Computed values

We ran r2SCAN+rVV10//rev-vdW-DF2 on the reaction of adsorbed cyclo[C(C(C)(CH₃))CHCC(CH₂)CHCH] with adsorbed O to adsorbed cyclo[C(C(C)(CH₃))CCC(CH₂)CHCH] and OH on Ru(0001) (remark: the same calculation in rev-vdW-DF2 missed its lab check; the barrier may be too low, as DFT didn't follow the whole path) and found that its activation barrier from the separately adsorbed reactants is 1.88 eV. When the step NH₃* + Cl* → NH₂* + HCl* on Mo(110) with a preadsorbed Cl coverage of 5.3 nm⁻² (lateral cell area: 1.12 nm²) is calculated with optB88-vdW//rev-vdW-DF2 (remark: the same calculation in rev-vdW-DF2 missed its lab check on clean surfaces' barriers; the layer rearranges into a higher form than its reference, and a lower one may exist; a lower minimum lies just before the saddle), the activation barrier from the separately adsorbed reactants is 1.58 eV. When the reaction Ir(CH2CHCH2)3* + H* → Ir(CH2CHCH2)2* + CH3CHCH2* on Si-terminated IrSi(011) (axes b < a < c) is calculated with r2SCAN+rVV10//rev-vdW-DF2 (remark: the same calculation in rev-vdW-DF2 missed its lab check; DFT didn't follow the whole path), the activation barrier from the separately adsorbed reactants is 1.09 eV. We ran r2SCAN+rVV10//rev-vdW-DF2 on the reaction Ir(chd)* + O* → Ir* + cyclo[CH(O)CHCH2CH2CHCH]* on Ir(211) (chd: 1,3-cyclohexadiene) (remark: the same calculation in rev-vdW-DF2 missed its lab check; the barrier may be far too high, as the path may not begin at the reactant's lowest pose) and found that its activation barrier from the separately adsorbed reactants is 3.88 eV. We ran rev-vdW-DF2 on the conversion of adsorbed RhCl(CO)₂ and adsorbed hydrogen into adsorbed Rh(CO)₂ and adsorbed HCl on Al/Rh-terminated RhAl(110) (remark: this method missed its lab check; only an estimate, as no saddle converged) and found that its activation barrier from the separately adsorbed reactants is 1.69 eV. When the reaction Rh(cod)* + O* → Rh* + cyclo[CH(O)CH2CH2CHCHCH2CH2CH]* on Rh(211) (cod: 1,5-cyclooctadiene) is calculated with RPBE//rev-vdW-DF2 (remark: the saddle has no imaginary mode on a rigid slab; the saddle is only one stage's, and another may be higher; DFT didn't follow the whole path), the activation barrier from the separately adsorbed reactants is 2.97 eV. We ran RPBE//rev-vdW-DF2 on TaBr₂(a) + H(a) → TaBr(a) + HBr(a) on Al₃Ta(110) (Al-terminated) and found that its activation barrier from the separately adsorbed reactants is 1.65 eV. When Al(C₂H₅)₂* + TiCl₄* -> Al(C₂H₅)₂Cl* + TiCl₃* on Al-terminated Al₃Ti (110) is calculated with r2SCAN+rVV10//rev-vdW-DF2 (remark: the same calculation in rev-vdW-DF2 missed its lab check; may include the slab's own magnetism), the activation barrier from the separately adsorbed reactants is 0.53 eV. We ran optB88-vdW//rev-vdW-DF2 on CoH(PF₃)₄(a) + H(a) → Co(PF₃)₄(a) + H₂(a) on CoSi₂(111) (Si-terminated) (remark: the same calculation in rev-vdW-DF2 missed its lab check; probably too high; only an estimate, as no saddle converged) and found that its activation barrier from the separately adsorbed reactants is 1.47 eV. We ran RPBE//rev-vdW-DF2 on the reaction ZrI2* + H* → ZrI* + HI* on Si-terminated ZrSi2(021) (axes c < a < b) (remark: probably too high; only an estimate, as no saddle converged; the top lies below the separated reactants or products) and found that its activation barrier from the separately adsorbed reactants is 1.68 eV. When the reaction HCl* + O* → OH* + Cl* on Mo/Si-terminated tetragonal MoSi2(110) is calculated with RPBE//rev-vdW-DF2 (remark: the saddle has no imaginary mode on a rigid slab), the activation barrier from the separately adsorbed reactants is 0.26 eV. When the reaction CH3N(CH3)CH2CN(CH3)CH3* + O* → CH3N(CH2)CH2CN(CH3)CH3* + OH* on Ni(111) is calculated with optB88-vdW//rev-vdW-DF2 (remark: the same calculation in rev-vdW-DF2 missed its lab check; close to its periodic image, so may depend on the cell's size), the activation barrier from the separately adsorbed reactants is 1.46 eV. We ran rev-vdW-DF2 on the reaction CH3N(CH)CHCN(CH2)CH3* + O* → CH3N(C)CHCN(CH2)CH3* + OH* on Co(0001) (remark: this method missed its lab check; close to its periodic image, so may depend on the cell's size) and found that its activation barrier from the separately adsorbed reactants is 1.25 eV. We ran rev-vdW-DF2 on the reaction Ti(NH2)F4* + H* → Ti(NH2)F3* + HF* on N/Ti-terminated TiN(100) (remark: this method missed its lab check; a reactant or product has no intact minimum) and found that its activation barrier from the separately adsorbed reactants is 1.56 eV. When the reaction AlBr* + H* → Al* + HBr* on Al/Sc-terminated Al3Sc(111) is calculated with RPBE//rev-vdW-DF2 (remark: only an estimate, as no saddle converged; the top lies below the separated reactants or products), the activation barrier from the separately adsorbed reactants is 1.83 eV. We ran optB88-vdW//rev-vdW-DF2 on the reaction Ni(tmeda)Cl2* + SiI3* → Ni(tmeda)Cl* + SiClI3* on Si-terminated NiSi2(111) (tmeda: tetramethylethylenediamine) (remark: the same calculation in rev-vdW-DF2 missed its lab check; the path may rise further; only an estimate, as no saddle converged) and found that its activation barrier from the separately adsorbed reactants is 0.74 eV. When the reaction Hf(N(CH3)2)* + H* → Hf* + HN(CH3)2* on Si-terminated HfSi(210) (axes b < c < a) is calculated with RPBE//rev-vdW-DF2 (remark: a lower minimum lies just before the saddle; only an estimate, as no saddle converged), the activation barrier from the separately adsorbed reactants is 1.09 eV. When the reaction Ni(dmap)* + H* → Ni* + Hdmap* on Ni-terminated δ-Ni2Si(100) (axes b < a < c) (Hdmap: 1-dimethylamino-2-propanol, dmap: 1-dimethylamino-2-propoxide) is calculated with rev-vdW-DF2 (remark: this method missed its lab check; the saddle is only one stage's, and another may be higher; DFT didn't follow the whole path), the activation barrier from the separately adsorbed reactants is 1.31 eV. When the reaction Ti(CH3)Cl3* + Si* → Ti(CH3)Cl2* + SiCl* on Si-terminated C49-TiSi2(021) (axes a < c < b) is calculated with r2SCAN+rVV10//rev-vdW-DF2 (remark: the same calculation in rev-vdW-DF2 missed its lab check), the activation barrier from the separately adsorbed reactants is 0.46 eV. We ran optB88-vdW//rev-vdW-DF2 on Ru(CH₃)F₄(a) + H(a) → RuF₄(a) + CH₄(a) on RuAl(100) (Al-terminated) (remark: the same calculation in rev-vdW-DF2 missed its lab check; the saddle is only one stage's, and another may be higher; a much lower path may exist; DFT didn't follow the whole path) and found that its activation barrier from the separately adsorbed reactants is 1.52 eV. We ran optB88-vdW//rev-vdW-DF2 on the reaction WF6* + Si* → WF5* + SiF* on Si-terminated tetragonal WSi2(112) (remark: the same calculation in rev-vdW-DF2 missed its lab check; DFT didn't follow the whole path) and found that its activation barrier from the separately adsorbed reactants is 1.02 eV. We ran RPBE//rev-vdW-DF2 on the WOF₄ + Al → WOF₃ + AlF reaction with all species adsorbed on W(110) (remark: the path may rise further; only an estimate, as no saddle converged) and found that its activation barrier from the separately adsorbed reactants is 0.25 eV. When the reaction CoCp(CO)2* + H* → Co(CO)2* + CpH* on Co/Si-terminated CoSi(100) is calculated with RPBE//rev-vdW-DF2 (remark: only an estimate, as no saddle converged), the activation barrier from the separately adsorbed reactants is 1.20 eV. We ran optB88-vdW//rev-vdW-DF2 on the reaction Ta(CH3)2* + H* → Ta(CH3)* + CH4* on Si-terminated TaSi2(10-12) (remark: the same calculation in rev-vdW-DF2 missed its lab check) and found that its activation barrier from the separately adsorbed reactants is 0.77 eV. We ran rev-vdW-DF2 on the reaction Cu(hfac)(cod)* + O* → Cu(CF3C(O)CC(CF3)O)(cod)* + OH* on Cu(111) (cod: 1,5-cyclooctadiene, hfac: hexafluoroacetylacetonate) (remark: this method missed its lab check; the barrier may be too low, as DFT didn't follow the whole path) and found that its activation barrier from the separately adsorbed reactants is 0.46 eV.